First-principles data

AgPd3 (space group #65) was studied in SCAN+rVV10, where its DOS within ~0.4 eV of E_F equals 1.034 states/eV per atom.
A Ni substitutional on Ir in FeInIrTi (space group #216) (substitution level 1/8) was studied in DFT-r2SCAN, where its DOS within ~0.4 eV of E_F equals 0.757 states/eV per atom, its spin polarization near the Fermi level equals -28.59 %, its total spin magnetic moment of the cell equals 13.87 μB and its largest local spin magnetic moment μ_spin equals 2.481 μB.